| Crystal | Symmetry | System | Theory | Electron work function [eV] |
|---|---|---|---|---|
| MnP | Pnma | (100) surface, 5.2 Å film | LDA | 5.00 |